PBE predicts that HfNbO4 (Pc) has a mean Nb–neighbor distance (7 nearest neighbors) of 2.120 angstrom.